Computed values

Ti₃Sn₁₂S₁₅P₂Se₁₃ (space group Cm), widely separated impurity pair
functional: SevenNet-l3i5+D3(BJ) (machine-learned potential)
interaction energy of the pair (negative for attraction): 0.048 eV

WV₂O₅N (space group Cm), intermediate pair
functional: BLYP
remark: doubtful: it includes the strain energy of another functional's geometry
interaction energy of the pair (negative for attraction): 0.135 eV

Mg₅PbGe₆O₁₈ (space group P1), intermediate pair
functional: OFR2
remark: doubtful: it includes the strain energy of another functional's geometry
interaction energy of the pair (negative for attraction): -1.110 eV

Ga₂Al₅GeSb₈ (space group C2), widely separated impurity pair
functional: GAM
remark: doubtful: it includes the strain energy of another functional's geometry
interaction energy of the pair (negative for attraction): 0.010 eV

In7HgP4As4 (space group P1), middle pair
functional: PBEsol
remark: doubtful: the cell, or its vacuum, may be too small for this result
interaction energy of the pair (negative for attraction): 0.116 eV

SrHf₇C₈ (space group P4/mmm), widely separated impurity pair
functional: r2SCAN
remark: doubtful
interaction energy of the pair (negative for attraction): 0.354 eV

W₂Mo₂Si₆GeC₉ (space group Cm), widely separated impurity pair
functional: r2SCAN+SOC
remark: doubtful: it includes the strain energy of another functional's geometry
interaction energy of the pair (negative for attraction): -0.229 eV

Ni₇SiAl₈ (space group Cmmm), intermediate pair
functional: PET-OMAD-S (machine-learned potential)
interaction energy of the pair (negative for attraction): 0.286 eV

TaPd11Sn4 (space group P4/mmm), middle pair
functional: PBEsol
interaction energy of the pair (negative for attraction): -0.038 eV

Ga₁₂Al₉Ge₂P₁₉ (space group P1), intermediate pair
functional: PET-OMat-S (machine-learned potential)
interaction energy of the pair (negative for attraction): 0.463 eV

Sc₇TaAg₄Zn₄ (space group I4/mmm), intermediate pair
functional: BEEF-vdW
remark: doubtful: it includes the strain energy of another functional's geometry
interaction energy of the pair (negative for attraction): -0.158 eV

TiSn₃SAsSe₆ (space group Cm), short dopant–dopant distance
functional: BEEF-vdW
remark: doubtful: it includes the strain energy of another functional's geometry
interaction energy of the pair (negative for attraction): -1.051 eV

Sc₄Nb₆Ge₅As (space group Cm), short dopant–dopant distance
functional: SG4
remark: doubtful: it includes the strain energy of another functional's geometry
interaction energy of the pair (negative for attraction): -0.154 eV

Mg₄Sc₄Sn₄PN₁₁ (space group P1), intermediate pair
functional: r2SCAN
remark: doubtful: the reference from which the result counts may be unsound
interaction energy of the pair (negative for attraction): -0.200 eV

Cs4Tl2Rh2BrCl11 (space group Pm), middle pair
functional: PBEsol
interaction energy of the pair (negative for attraction): -0.005 eV

Nb₂Si₂₅C₂₇ (space group Imm2), short dopant–dopant distance
functional: HSE06
remark: doubtful: it includes the strain energy of another functional's geometry
interaction energy of the pair (negative for attraction): -1.018 eV